DFT results

gaseous Rh(PMe3)⁻, singlet, anion of: (trimethylphosphine)rhodium | ωB97X-D3(BJ) (remark: more diffuse functions might bind the anion more; the ion is at best metastable) | distance between Rh and P: 2.050 Å